First-principles data

[DFT (PBEsol)] N₄Zr₃ (space group #166), -1.6% (0001) biaxial strain: energy relative to the unstrained cell = 9.195 meV/atom, mean in-plane stress, positive in tension = -7.715 GPa